DFT results

PBE+D3(BJ) run on BiSb3Se3Te3 [#160] finished: lattice parameter a = 4.176 Å, cell parameter along the c axis = 57.94 Å, D_calc = 6.798 g/cm3, average nearest-neighbor distance ⟨dNN⟩ = 2.951 Å
DFT-PBE run on C [Ia-3], at 2.5 GPa finished: lattice parameter a = 4.469 Å, D_calc = 3.576 g/cm3, average nearest-neighbor distance ⟨dNN⟩ = 1.455 Å, C-site bond length averaged over the 4 nearest neighbours = 1.585 Å; vs measured: C (pyrolytic carbon) at ambient pressure: density = 2.2 g/cm³ (pyrolytic carbon, high-temperature CVD)
DFT-PBEsol run on Pd-Cu-Ni-Sn compound PdCuNiSn [#216], at 5 GPa finished: lattice parameter a = 6.040 Å, D_calc = 10.47 g/cm3, average nearest-neighbor distance ⟨dNN⟩ = 2.615 Å, shortest bond length from Sn to its first coordination sphere = 2.615 Å, first-shell Sn bond distance (max.) = 2.615 Å, ΔV/V = -2.791 %
DFT-PBEsol run on La-Pd-Ni-Ga compound La2PdNiGa4 [#38], -0.5% uniaxial strain along [010] finished: lattice parameter a = 4.229 Å, unit-cell parameter b = 4.211 Å, cell parameter along the c axis = 17.88 Å, D_calc = 7.530 g/cm3, average nearest-neighbor distance ⟨dNN⟩ = 2.630 Å, shortest bond length from La to its first coordination sphere = 3.204 Å
DFT-PBE run on Mo-Ru-Ni compound MoRu2Ni [#187] finished: lattice parameter a = 2.736 Å, cell parameter along the c axis = 8.469 Å, D_calc = 10.79 g/cm3, average nearest-neighbor distance ⟨dNN⟩ = 2.614 Å
DFT-PBEsol run on iron [#225] (remark: doubtful) finished: lattice parameter a = 3.404 Å, D_calc = 9.408 g/cm3, average nearest-neighbor distance ⟨dNN⟩ = 2.407 Å; vs measured: a = 3.59 Å (fcc, metastable fcc phase); Fe (Im-3m): density = 7.8 g/cm³ (99.98% pure)
DFT-PBE run on Fe3Co3S8 (iron cobalt sulfide) [#166], +1.5% biaxial strain in the (0001) plane finished: lattice parameter a = 6.610 Å, cell parameter along the c axis = 16.42 Å, D_calc = 4.816 g/cm3, average nearest-neighbor distance ⟨dNN⟩ = 2.174 Å, shortest bond length from S to its first coordination sphere = 2.121 Å, first-shell S bond distance (max.) = 2.312 Å
DFT-PBEsol run on PdTe2 [P-3m1], -2% uniaxial strain along [1-100] finished: lattice parameter a = 3.983 Å, cell parameter along the c axis = 5.126 Å, D_calc = 8.414 g/cm3, average nearest-neighbor distance ⟨dNN⟩ = 2.692 Å, shortest bond length from Pd to its first coordination sphere = 2.692 Å, first-shell Pd bond distance (max.) = 2.693 Å; vs measured: unstrained PdTe2 (Cd(OH)2 (C6) type, P-3m1): density = 8.33 g/cm³ (single crystal, pycnometry); unstrained PdTe2 (Cd(OH)2 type, P-3m1): a = 4.037, c = 5.126 Å (293 K, X-ray powder diffraction)
DFT-PBEsol run on Nb-W compound NbW3 [#65] finished: lattice parameter a = 3.176 Å, unit-cell parameter b = 4.491 Å, cell parameter along the c axis = 9.020 Å, D_calc = 16.64 g/cm3, average nearest-neighbor distance ⟨dNN⟩ = 2.727 Å
DFT-PBEsol run on Hf3Ru3As2P [#174] finished: lattice parameter a = 6.455 Å, cell parameter along the c axis = 3.864 Å, D_calc = 12.14 g/cm3, average nearest-neighbor distance ⟨dNN⟩ = 2.532 Å, shortest bond length from Hf to its first coordination sphere = 2.689 Å, first-shell Hf bond distance (max.) = 3.450 Å
DFT-PBEsol run on InAlP2 (indium aluminum phosphide) [#115] finished: lattice parameter a = 4.008 Å, cell parameter along the c axis = 5.662 Å, D_calc = 3.721 g/cm3, average nearest-neighbor distance ⟨dNN⟩ = 2.421 Å, shortest bond length from P to its first coordination sphere = 2.386 Å, first-shell P bond distance (max.) = 2.525 Å
DFT-PBEsol run on Ir-Ni-Cu-Ga compound IrNiCu4Ga4 [#99], -0.75% uniaxial strain along [001] finished: lattice parameter a = 3.049 Å, cell parameter along the c axis = 13.79 Å, D_calc = 10.16 g/cm3, average nearest-neighbor distance ⟨dNN⟩ = 2.535 Å, shortest bond length from Ga to its first coordination sphere = 2.496 Å, first-shell Ga bond distance (max.) = 3.049 Å
DFT-PBE run on MnCoP (manganese cobalt phosphide) [#189] finished: lattice parameter a = 5.845 Å, cell parameter along the c axis = 3.440 Å, D_calc = 7.089 g/cm3, average nearest-neighbor distance ⟨dNN⟩ = 2.275 Å, shortest bond length from Mn to its first coordination sphere = 2.380 Å, first-shell Mn bond distance (max.) = 2.702 Å
PBE+D3(BJ) run on Cd2AsPTe6 [#8], -0.75% uniaxial strain along [010] finished: lattice parameter a = 7.029 Å, unit-cell parameter b = 12.06 Å, cell parameter along the c axis = 7.522 Å, D_calc = 5.991 g/cm3, average nearest-neighbor distance ⟨dNN⟩ = 2.593 Å, shortest bond length from Te to its first coordination sphere = 2.455 Å
DFT-PBEsol run on MnVC2 (manganese vanadium carbide) [#38] finished: lattice parameter a = 2.588 Å, cell parameter along the c axis = 7.145 Å, D_calc = 6.801 g/cm3, average nearest-neighbor distance ⟨dNN⟩ = 1.804 Å
DFT-PBE run on InGaN2 [P3m1], -3% biaxial strain in the (11-20) plane finished: lattice parameter a = 3.345 Å, cell parameter along the c axis = 5.395 Å, D_calc = 6.572 g/cm3, average nearest-neighbor distance ⟨dNN⟩ = 1.987 Å, shortest bond length from Ga to its first coordination sphere = 1.918 Å, first-shell Ga bond distance (max.) = 2.048 Å